{"formula": "K2Ra2BaO4", "sg": "R-3m", "xc": "HSEsol", "E_f [eV per atom]": -1.97}